First-principles data

At the r²SCAN level, Cs$_{2}$Mo$_{3}$As$_{3}$ [P$\bar{6}$m2] shows a DOS near E$_{F}$ (about ±0.4 eV) of 0.520 states/eV per atom. At the PBEsol level, MgYGe [I4/mmm] shows a DOS near E$_{F}$ (about ±0.2 eV) of 0.346 states/eV per atom, a shear modulus (VRH average) of 54.19 GPa, an E$_{Hill}$ of 129.6 GPa, an elastic tensor component C$_{11}$ of 134.0 GPa, an elastic tensor component C$_{12}$ of 58.67 GPa and an elastic tensor component C$_{13}$ of 22.94 GPa. According to optPBE-vdW, neutral Cu on the Rh site in Rh$_{2}$Cu [P$\bar{3}$m1] (Rh-rich limit, 27-atom supercell) (remark: doubtful: it includes the strain energy of another functional's geometry) has a formation energy E$_{f}$ of -0.12 eV. At the PET-OMat-S (machine-learned potential) level, the (100) surface of Sr$_{2}$Pt$_{2}$Al$_{3}$ [C2/m] (thickness t = 4.9 Å) shows a specific surface energy of 0.77 J/m2. According to optB88-vdW, a neutral Ga vacancy (site 2 of 3) in InGa3AlSb5 [Cm] (30-atom cell) (remark: doubtful: the moment doesn't fit the electron count, so bands are partly filled on this k-mesh) has a net spin magnetic moment per cell of 0.559 μB and a maximum site-projected spin moment of 0.110 μB. According to r²SCAN, vanadium at the Zr position in ordered Hf$_{0.5}$Zr$_{0.5}$Ir$_{3}$ [P4/mmm] (site fraction 1/4) has a DOS near E$_{F}$ (about ±0.4 eV) of 0.659 states/eV per atom. According to r²SCAN, the (110) surface of LaPt$_{3}$Al$_{2}$ [Cmcm] (thickness t = 6.3 Å) has a ⟨d$_{NN}$⟩ of 2.532 angstrom, a slab thickness between the outermost nuclei of 5.865 angstrom and a smallest interatomic separation of 2.438 angstrom. According to r²SCAN, neutral Pt on the Se site (next to 2 Pt and 1 Te) in a sheet of PtTeSe$_{4}$ (calculated in a cell of 36 atoms) has a thickness excluding van der Waals radii of 3.185 angstrom, an average outward movement of the atoms coordinating the defect site of -0.034 angstrom and a maximum host-atom displacement of 0.287 angstrom.